DFT results

When Ti<sub>3</sub>Au<sub>2</sub>Ga intermetallic (space group P4/mmm, no. 123) is calculated with r2SCAN, the plasma frequency ω<sub>p</sub> is 4.74 eV, the rms electron group velocity at E<sub>F</sub> is 5.05 ×10⁵ m/s, the ρ<sub>0λ</sub> product is 11.9 ×10⁻¹⁶ Ω m², the smallest intraband plasma frequency is 3.08 eV, the maximum plasma energy ħω_p is 5.38 eV and the ρ<sub>0λ</sub> along the best axis is 9.31 ×10⁻¹⁶ Ω m².
We ran r2SCAN on MnIn2IO8 (space group Cmmm) and found that its nearest-neighbour bond length d(Mn–O) is 1.86 Å, its nearest-neighbour bond length d(I–O) is 1.88 Å and its nearest-neighbour bond length d(In–O) is 2.09 Å.
When MnPtZnGa intermetallic (space group I-4m2, no. 119) is calculated with r2SCAN, the partial DOS of Mn 3d states at E<sub>F</sub> per eV and Mn atom is 0.42, the partial DOS of Pt 5d states at E<sub>F</sub> per eV and Pt atom is 0.19, the partial DOS of Zn 3d states at E<sub>F</sub> per eV and Zn atom is 0.008, the partial DOS of Ga 4s states at E<sub>F</sub> per eV and Ga atom is 0.055 and the partial DOS of Ga 4p states at E<sub>F</sub> per eV and Ga atom is 0.28.
When Tl<sub>3</sub>Y<sub>2</sub>PaS<sub>6</sub> (thallium yttrium protactinium sulfide) (space group C2/m, no. 12) is calculated with r²SCAN+rVV10, the volume is 26.8 Å³/atom.
When HfZr<sub>2</sub>Sb<sub>2</sub> (hafnium zirconium antimonide) (space group P4/mbm, no. 127) is calculated with r2SCAN, the mean imaginary dielectric constant ε₂ due to interband transitions at wavelengths of 800 to 2500 nm is 38.
When C15 Fe<sub>2</sub>Lu is calculated with r2SCAN, the zz component of the Lu electric-field-gradient tensor in its principal axis system is 0.00 ×10²¹ V/m², the zz component of the Fe electric-field-gradient tensor in its principal axis system is -4.97 ×10²¹ V/m² and the EFG asymmetry (Fe) is 0.00.
We ran r2SCAN on Y3Pd2Ag (space group Cmmm) and found that its average Bader charge of Y is 1.63 e, its average Bader charge of Pd is -1.75 e and its average Bader charge of Ag is -1.41 e.
We ran r2SCAN on NaSbF<sub>6</sub> (space group Fm-3m, no. 225) and found that its average Bader charge of Na is 0.93 e, its average Bader charge of Sb is 3.43 e and its average Bader charge of F is -0.73 e.